Simulation summary

[PET-MAD, harmonic, on a structure that the potential relaxed and DFT didn't] LaNbS₆Sc₂ [Cmcm]: MLIP-predicted lowest ω_opt(Γ) (< 0 if imaginary) = 22 cm^-1, ML-potential frequency of the top Gamma-point phonon excluding the LO shift = 414 cm^-1, lowest cell-doubling zone-boundary phonon frequency (MLIP, imaginary modes shown as negative) = 12 cm^-1, imaginary soft-mode frequency from an ML potential (most negative value, 0 if none) = 0 cm^-1, highest phonon frequency from a machine-learned interatomic potential = 414 cm^-1, average vibrational frequency calculated with a machine-learned force field = 224 cm^-1
[r2SCAN+rVV10] Heusler Co₂MnSi(331) slab [Fm3̄m]: surface energy per unit area = 2.98 J/m²
[r2SCAN] W3Mo3Co4Be2C2 [F-43m]: elastic shear modulus = 147 GPa, elastic modulus = 374 GPa
[r2SCAN+rVV10] CuNiS₄Y [P2₁/m]: average volume per atom = 17.0 Å³ per atom
[r2SCAN] Ag₅As₄Cs₅Zn [P2/m]: E_form = -0.42 eV atom⁻¹
[r2SCAN] Al₅Fe₂Ge₃ [Pmma]: ρ_calc = 4.72 g/cc, energy relative to the most stable decomposition products = 58 meV atom⁻¹, E_coh per atom = 4.00 eV atom⁻¹, D(EF) = 0.11 per eV per atom
[r2SCAN] Nb₄Si₅V₂ [Ibam]: B0 = 204 GPa
[r2SCAN] Co₅Ga₄ [I4/mmm]: site magnetic moment (max.) = 1.77 μB, saturation magnetization = 0.31 T, Fermi-level spin polarization magnitude = 48 %
[r2SCAN] AlMg₃N₄Sc [P2₁/c]: E_form = -1.32 eV atom⁻¹
[r2SCAN+rVV10] Ag12GaI4 [C222], no spin: ρ_calc = 7.72 g/cc, E_coh per atom = 2.78 eV atom⁻¹, D(EF) = 0.203 per eV per atom
[r2SCANh] LiO₂Sm [Pnma] (remark: 4f moments left out): net magnetization = 0.00 μB/atom
[r2SCAN+rVV10] MnRh3Sb4 [P21]: site magnetic moment (max.) = 3.66 μB, saturation magnetization = 0.00 T, Fermi-level spin polarization magnitude = 0.00 %, magnetic energy difference ΔE = E_other − EFM (lowest-energy other order) = -38 meV per magnetic atom
[r2SCAN] La15Ge9O [P63mc], (10-11) surface (remark: perhaps lowered by a distortion): surface energy per unit area = 0.86 J/m²
[r2SCAN+rVV10] Sc4CoPd3Bi4 [P-43m]: ρ_calc = 8.91 g/cc, energy relative to the most stable decomposition products = 46 meV atom⁻¹, E_coh per atom = 4.56 eV atom⁻¹, D(EF) = 0.41 per eV per atom
[r2SCAN] K₃O₃Ru [P4₂/mnm]: elastic shear modulus = 14 GPa, elastic modulus = 38 GPa
[r2SCAN+rVV10] Ga₂HgS₂ [Pnnm]: ρ_calc = 6.06 g/cc, energy relative to the most stable decomposition products = 21 meV atom⁻¹, E_coh per atom = 3.19 eV atom⁻¹
[r2SCAN+rVV10] CoS₆TiW₂ [P6₃/mcm]: net magnetization = 0.00 μB/atom
[r2SCAN] AlNbZr [Cmmm]: E_form = -0.32 eV atom⁻¹
[a test of r2SCAN+U's magnetic order (no splitting calculated)] Ca₃Fe₄O₂₄V₆ [P1̄]: average altermagnetic splitting ⟨ΔE⟩ from HSE06 = 0.000 eV
[r2SCAN] CoIr2 [P63mc]: B0 = 308 GPa
[r2SCAN+rVV10] K₃P [P6₃/mmc]: average volume per atom = 34.2 Å³ per atom
[r2SCAN] AlFeH₆Li [P31c]: B0 = 49 GPa
[r2SCAN+rVV10] BiLuO₆Sn [P1̄]: net magnetization = 0.00 μB/atom
[r2SCAN+rVV10] CrO₅Ru [P1]: average volume per atom = 13.9 Å³ per atom